Q: What does optB88-vdW//rev-vdW-DF2 give for the cyclo-C(CH2CH3)CH2CH2CHCHCH adsorption structure on Ru(0001) (remark: the same calculation in rev-vdW-DF2 missed its lab check)?
A: The adsorption energy (negative if bound) is -2.34 eV and the formation energy (against CH4(g) and H2(g)) is 5.24 eV.

Task: estimate the HSE06-D3//r2SCAN+rVV10 result for adsorbed F2 on a dried amorphous SiO2 surface having strained, exposed Si atoms and 1.4 free OH groups per nm² (coverage 0.69 per nm², reacted: split into 2 × F (on Si), 1 F-F bond opened) (remark: the same calculation in r2SCAN+rVV10 missed its lab check; one small patch, and a learned potential made the glass; the surface is metastable, as it has a lower form; other products may be lower).
Answer: reactive adsorption energy from the gas (negative if exothermic) -6.11 eV

Task: estimate the HSE result for F on O's site next to a vacancy of Al in α-Al2O3 (space group R-3c) (in its lowest form at each charge) (remark: not checked against measurements).
Answer: relaxation volume (charge 0) 4.0 Å³

Task: estimate the ωB97X-D3(BJ) result for the product complex of the gas-phase ligand exchange Rh(cod)Cp + AlH3 → RhH(cod) + AlH2Cp (singlet; cod: 1,5-cyclooctadiene).
Answer: Rh-C distance (bond that the reaction breaks) 3.49 Å, Rh-C Mayer bond order (bond that the reaction breaks) 0.02, Al-H distance (bond that the reaction breaks) 1.82 Å, Al-H Mayer bond order (bond that the reaction breaks) 0.45, Rh-H distance (bond that the reaction forms) 1.67 Å and Rh-H Mayer bond order (bond that the reaction forms) 0.51

Task: estimate the PBEsol (partly with r2SCAN force constants) + T-matrix and Boltzmann transport result for Hf incorporated on the Si sublattice (Hf_Si) in 4H-silicon carbide (polytype 4H, Si_k site, neutral charge state, directional average) (remark: the same calculation in r2SCAN missed its lab check; rough, as it's largely extrapolated to long waves; from a small supercell, whose images affect the defect strongly).
Answer: lattice thermal conductivity at 300 K (1e21 defects/cm³) 36.6 W/(m K)

Task: estimate the HSE result for N on O's site in amorphous InGaZnO4 (cooled at 3 K/ps) (at an O site originally bonded to Zn at 1.96 Å, Ga at 2.02 Å, In at 2.19 Å, In at 2.26 Å) (remark: a learned potential made the glass; not checked against measurements, and a related check on crystals missed; one site in one model).
Answer: transition level above valence band (+1/-1) 1.55 eV

Task: estimate the scalar-relativistic MP2 result for an isolated neutral B–Cu atom pair (lowest state found, referenced to the free atoms) (remark: not checked against measurements).
Answer: interaction energy (0.35 Å apart) 818.1 eV, interaction energy (0.4 Å apart) 588.6 eV, interaction energy (0.45 Å apart) 431.2 eV, interaction energy (0.5 Å apart) 316.7 eV, interaction energy (0.6 Å apart) 170.9 eV and interaction energy (0.7 Å apart) 93.55 eV

Q: What does r2SCAN-D4//ωB97X-D3(BJ) give for the gas-phase dissociation Mo(EtCp)2 → Mo(EtCp) + EtCp (remark: not checked against measurements)?
A: The bond dissociation energy at 0 K is 5.18 eV.

Q: What does harmonic transition-state theory on RPBE//rev-vdW-DF2 give for the reaction H2* + F* → HF* + H* on Al/Rh-terminated RhAl(110)?
A: The log10 of the forward rate constant in s⁻¹ (200 °C, per site at unit coverages) is 5.9, the log10 of the forward rate constant in s⁻¹ (300 °C, per site at unit coverages) is 7.1, the log10 of the forward rate constant in s⁻¹ (400 °C, per site at unit coverages) is 7.9 and the log10 of the backward rate constant in s⁻¹ (300 °C, per site at unit coverages) is 10.6.

Q: What does collision-limit rate theory on PBE0-D3(BJ)//ωB97X-D3(BJ) give for the gas-phase formation of IrCl(CO)3 and Al(CH2CHCH2)Cl2 from Ir(CH2CHCH2)(CO)3 and AlCl3 via ligand exchange (remark: not checked against measurements; no saddle was found, and the real rate may be far lower; one step's saddle wasn't found in DFT)?
A: The log10 of an upper bound on the rate constant in cm³ molecule⁻¹ s⁻¹ (100 °C, high-pressure limit) is -19.0, the log10 of an upper bound on the rate constant in cm³ molecule⁻¹ s⁻¹ (200 °C, high-pressure limit) is -16.6, the log10 of an upper bound on the rate constant in cm³ molecule⁻¹ s⁻¹ (300 °C, high-pressure limit) is -15.1 and the log10 of an upper bound on the rate constant in cm³ molecule⁻¹ s⁻¹ (400 °C, high-pressure limit) is -14.0.

Q: What does HSE06 on r2SCAN geometries give for the metal atom (of those within 4 Å) whose 1s level changes most at an O vacancy (charge +2) in amorphous indium zinc oxide with an atomic In:Zn ratio of 5:1 (remark: such values missed their lab check, which had only other elements; a learned potential made the glass; some sites aren't minima in HSE06; some sites include a lasting rearrangement of the glass)?
A: The size of the quadrupole coupling C_Q of ¹¹⁵In (mean over 7 sites where that is In) is 284 MHz, the size of the quadrupole coupling C_Q of ¹¹⁵In (lowest of 7 sites where that is In) is 152 MHz, the size of the quadrupole coupling C_Q of ¹¹⁵In (highest of 7 sites where that is In) is 528 MHz and the scatter (1σ) of the size of the quadrupole coupling C_Q of ¹¹⁵In (over 7 sites where that is In) is 119 MHz.

Task: estimate the LAK on r2SCAN geometries result for a Ga atom (bonded to 4 O; 2.90 Å from the defect) at an O vacancy holding one H (charge -1; as H on metal; the missing O was bonded to 2 In and 1 Ga; nearest metals Ga at 1.8 Å, In at 2.2 Å, In at 2.4 Å, Ga at 3.4 Å and Zn at 3.5 Å) in amorphous indium gallium zinc oxide with an atomic ratio of In:Ga:Zn = 3:1:2 (remark: such values missed their lab check; a learned potential made the glass; it may ionize in a larger cell; metals trap two of the electrons, and in HSE06 such forms are almost never as stable as charge +1).
Answer: quadrupole coupling C_Q of ⁷¹Ga -15.9 MHz